{"compound": "SrGe2B2O8 (001) surface", "space_group": "Pnma", "system": "terminated by Ge2O2 over O, from the bulk band edges", "method": "HSE06 hybrid DFT", "ionization potential (IP) [eV]": 8.7}
{"compound": "Bi2NiO6", "space_group": "P42/mnm", "method": "r²SCAN+U", "Ni–O nearest-neighbor distance [angstrom]": 2.06, "Bi–O nearest-neighbor distance [angstrom]": 2.10}
{"compound": "ZnPt3O6", "space_group": "Cmmm", "system": "H(i), in equilibrium with the phases into which the crystal would decompose", "method": "r²SCAN with HSE06 band edges", "formation energy with the Fermi level at midgap [eV]": 1.18}
{"compound": "4H-silicon carbide", "system": "migration of the nitrogen interstitial, neutral charge state, unpaired electrons: 1", "method": "RPA+ on r²SCAN's orbitals", "remark": "The program warned of lost_moment; this method missed its lab check", "activation energy for migration in the (0 0 1) plane [eV]": 2.42}
{"compound": "α-neodymium metaborate", "system": "H(i)", "method": "HSE06 hybrid DFT", "remark": "4f levels left out", "charge-state transition level (+/−) referenced to the VBM [eV]": 3.65, "charge-state transition level (+/−) under the CBM [eV]": 3.73}
{"compound": "columbite-type magnesium metavanadate", "space_group": "Pbcn", "system": "Mo(V)", "method": "DD-RSH-CAM", "remark": "further charges may be stable", "charge-state transition level (+/0) referenced to the VBM [eV]": 2.33, "charge-state transition level (+/0) under the CBM [eV]": 2.16}
{"compound": "polar orthorhombic hafnia", "space_group": "Pca21", "system": "V(Hf)–H(i) complex", "method": "PBE0", "charge-state transition level (−/3−) referenced to the VBM [eV]": 2.08}
{"compound": "Y2In (10-10) surface", "space_group": "P63/mmc", "system": "terminated by YIn over 2 Y", "method": "r2SCAN meta-GGA", "work function Φ [eV]": 3.5}
{"compound": "CdZnTe2", "space_group": "I-42d", "system": "In on Cd's site, in the growth that favours it most", "method": "r²SCAN+rVV10 with HSE06 band edges", "E_form at the VBM (q = +1) [eV]": -0.70, "E_form at the VBM (q = -1) [eV]": 2.82}
{"compound": "PbIBr (lead bromide iodide)", "space_group": "Pnma", "system": "Bi(Pb), in the growth that favours it most", "method": "r²SCAN+rVV10 with HSE06 band edges", "remark": "further charges may be stable", "E_form at the VBM (q = +1) [eV]": -0.52, "E_form at the VBM (q = 0) [eV]": 1.89, "E_form at the VBM (q = -1) [eV]": 4.22, "E_form at the VBM (q = -2) [eV]": 7.11, "E_form at the VBM (q = -3) [eV]": 9.61}
{"compound": "CoGa3 (001) surface", "space_group": "P42/mnm", "system": "terminated by half a layer of Ga over CoGa", "method": "r2SCAN meta-GGA", "work function Φ [eV]": 4.0}
{"compound": "MgZnS2 (001) surface", "space_group": "P-4m2", "system": "terminated by half a layer of Zn over S", "method": "r2SCAN meta-GGA", "surface formation energy [J/m^2]": 0.7}
{"compound": "InP0.756Sb0.244", "space_group": "F-43m", "system": "randomly mixed alloy", "method": "HSE06 hybrid DFT", "theoretical electronic band gap E_g with SOC included [eV]": 0.82, "theoretical band gap bowing parameter [eV]": 1.31, "SOC-corrected bandgap bowing parameter [eV]": 1.43}
{"compound": "CdAl4As4S", "space_group": "R3m", "system": "neutral V(S), S-rich", "method": "r2SCAN meta-GGA", "unrelaxed formation energy E_f [eV]": 3.98, "change in total magnetic moment [μB]": 0.0}
{"compound": "bixbyite indium(III) oxide", "system": "V(In)–H(i) complex", "method": "HSE06 hybrid DFT", "association energy ((V(In)-H(i))′′ formed from V(In)′′′ + H(i)^{•}, energy cost of separating the pair) [eV]": 2.55}
{"compound": "AlN (aluminum nitride)", "system": "Li(Al)–V(N) complex", "method": "PBE0", "charge-state transition level (2+/+) referenced to the VBM [eV]": 0.69, "charge-state transition level (+/0) referenced to the VBM [eV]": 2.32, "charge-state transition level (0/−) referenced to the VBM [eV]": 2.44, "charge-state transition level (−/2−) referenced to the VBM [eV]": 5.84}
{"compound": "Cu2GeTe3", "space_group": "Imm2", "system": "neutral Te vacancy, site 2b at 0 0.5 0.24, Te-rich", "method": "r²SCAN+rVV10", "unrelaxed formation energy E_f [eV]": 2.56, "change in total magnetic moment [μB]": 0.0}
{"compound": "AgP15", "space_group": "P-1", "system": "O on P's site, site 2i at 0.37 0.55 0.63", "method": "r²SCAN+rVV10 with HSE06 band edges", "charge-state transition level (+/−) referenced to the VBM [eV]": 1.10, "charge-state transition level (+/−) under the CBM [eV]": 0.55}
{"compound": "Mg2HfO4", "space_group": "C2/m", "system": "V(Mg)", "method": "r²SCAN with HSE06 band edges", "charge-state transition level (−/2−) referenced to the VBM [eV]": 1.97, "charge-state transition level (−/2−) under the CBM [eV]": 3.52}
{"compound": "fischesserite Ag3AuSe2", "system": "Sr(Ag), in the growth that favours it most", "method": "r²SCAN with HSE06 band edges", "formation energy with the Fermi level at midgap [eV]": 1.02}
{"compound": "MgGeAs2 (magnesium germanium arsenide)", "space_group": "I-42d", "system": "V(As)", "method": "HSE06 hybrid DFT", "charge-state transition level (+/0) referenced to the VBM [eV]": 0.44, "charge-state transition level (+/0) under the CBM [eV]": 1.09, "charge-state transition level (0/−) referenced to the VBM [eV]": 0.62, "charge-state transition level (0/−) under the CBM [eV]": 0.91}
{"compound": "CdBeSe2", "space_group": "Pna21", "system": "interstitial Cd", "method": "r²SCAN with HSE06 band edges", "unpaired electron number in the q = +2 state": 0.00, "unpaired electron number in the q = +1 state": 1, "unpaired electron number in the q = 0 state": 0.00, "unpaired electron number in the q = -1 state": 1}
{"compound": "Al2O3", "system": "Mn migration by the interstitial mechanism, corundum, charge +1", "method": "CCSD(T) embedded in RPA+", "remark": "At the highest saddle the closed shell isn't the lowest electronic state; If the spin changes on the way, to 4 unpaired electrons, the barrier in r2SCAN could be as low as 2.69 eV; If the spin changes on the way, to 4 unpaired electrons, the barrier in HSE06 could be as low as 2.47 eV; If the spin changes on the way, to 2 unpaired electrons, the barrier in r2SCAN in the smaller cell could be as low as 3.43 eV; this method missed its lab check", "activation energy for migration in the (0 0 1) plane [eV]": 4.53}
{"compound": "C15 LaRh2", "space_group": "Fd-3m", "system": "(100) surface, ending in half a plane of Rh over La", "method": "r2SCAN meta-GGA", "work function Φ [eV]": 3.3}
{"compound": "In0.933B0.067As", "space_group": "F-43m", "system": "randomly mixed alloy", "method": "r²SCAN+rVV10", "ΔE_f [eV per atom]": -0.3}
{"compound": "β-lutetium pyrosilicate", "system": "Al(Si), in the growth that favours it most", "method": "r²SCAN with HSE06 band edges", "formation energy with the Fermi level at midgap [eV]": 0.27}
{"compound": "ZrMn4Al (111) surface", "space_group": "F-43m", "system": "terminated by 3 Mn over Zr and, on the other side, terminated by Al over Mn", "method": "r2SCAN meta-GGA", "surface energy γ̄ (mean of top and bottom surfaces) [J/m^2]": 1.64, "directionally averaged mean tensile surface stress f [N/m]": -0.7}
{"compound": "Y3BiO3", "space_group": "C2/m", "system": "V(O), site 4i at 0.34 0 0.99", "method": "r²SCAN with HSE06 band edges", "remark": "further charges may be stable", "unpaired electron number in the q = 0 state": 0.00, "unpaired electron number in the q = -1 state": 1, "unpaired electron number in the q = -2 state": 0.00}
{"compound": "NbS2", "space_group": "R-3m", "system": "(0001) surface, ending in S over Nb", "method": "r²SCAN+rVV10", "cleavage energy [meV/Å^2]": 23.7, "mean tensile surface stress (τ_11 + τ_22)/2 [N/m]": -0.2}
{"compound": "Zn2Sn2As3P (110) surface", "space_group": "C2", "system": "terminated by half a layer of As over Zn, from the bulk band edges", "method": "r²SCAN+rVV10", "electron affinity [eV]": 4.2}
{"compound": "LaIrO3 (100) surface", "space_group": "Pnma", "system": "terminated by 2 O over La, from the bulk band edges", "method": "HSE06 hybrid DFT", "electron affinity [eV]": 2.0}
{"compound": "rutile magnesium fluoride", "space_group": "P42/mnm", "system": "Cu(i)", "method": "r²SCAN with HSE06 band edges", "FWHM at 300 K of the luminescence from electron capture by a centre of charge +2 [eV]": 0.90}